At the HSEsol level, Sr<sub>2</sub>Ag<sub>2</sub>Ge (space group C2/c, monoclinic) shows a near-Fermi-level density of states (DOS, window half-width ≈ 0.2 eV) of 0.137 states/eV per atom.